Simulation summary

With r2SCAN meta-GGA, we obtain for wolframite-type MgMoO₄ (No. 13) (remark: without LO-TO splitting) an ω_max(Γ) of 903 cm-1.

With DFT (PBEsol), we obtain for CsCl-type RhIn (No. 221) (remark: without LO-TO splitting) an ω_max(Γ) of 179 cm-1.

With r2SCAN meta-GGA, we obtain for NaCl-type ScAs a unit cell dimension a of 5.484 angstrom, a density of 4.829 g cm⁻³, a mean NN distance of 2.742 angstrom and an average bond length from As to its 6 closest atoms of 2.742 angstrom. Experiment gives ScAs (Fm-3m) a = 5.48 Å (NaCl type).

Calculations on Hf₂TaSe₄Te₂ (No. 156) (uniaxial [11̄00] strain of -1%) with vdW-DF-cx yield a near-Fermi-level density of states (DOS, window half-width ≈ 0.2 eV) of 0.380 states/eV per atom.